When Ca5Pd4Au in P4/mmm is calculated with r2SCAN, the DOS within ~0.4 eV of EF is 0.343 states/eV per atom.
We ran PBEsol+SOC on the (001) surface plane of HoAu2 in I4/mmm (9.0 Å thick film) (remark: doubtful) and found that its DOS within ~0.2 eV of EF is 1.497 states/eV per atom.
When the point defect P_{i} (q = 0) in MnPt5P in P4/mmm (28-atom supercell) is calculated with PBEsol, the DOS within ~0.4 eV of EF is 0.397 states/eV per atom, the spin polarization around the Fermi energy is 13.54 %, the net spin magnetic moment per cell is 17.15 Bohr magnetons and the max. atomic spin moment ms is 3.882 Bohr magnetons.
When cubic Ca2Sn in Fm-3m is calculated with r2SCAN, the ΔEf is -0.76 eV/atom.
When the (100) surface plane of Sc5Bi in Cmmm (8.9 Å thick film) is calculated with PBEsol, the DOS within ~0.2 eV of EF is 1.841 states/eV per atom.
We ran HSE06 on the (100) surface plane of GaAlAsSb in Pmm2 (10.5 Å thick film) and found that its ionization energy is 5.08 eV.
When the (100) surface plane of Zr2Ni2Sn in P42/mnm (10.5 Å thick film) is calculated with PET-OMat-S (machine-learned potential), the surface energy is 1.65 J/m².
We ran PBEsol on Y2PtTe in R3m and found that its lowest optical phonon frequency at Γ (imaginary shown as negative) is 88.97 1/cm.